First-principles data

fluorine-terminated m-HfO₂(-111) with a F surface density of 18.3 nm⁻², ligand transfer F* + HCl → Cl* + HF, which hands Cl to a top Hf atom (originally bonded to 5 F and 3 O), simulation cell with a 1.31 nm² cross-section parallel to the surface
functional: r2SCAN+rVV10
remark: the ligand ends on another atom; the starting site has a lower form; the surface is metastable, as it has a lower form
Cl-Hf distance in the product between the atoms that were meant to bond: 4.30 Å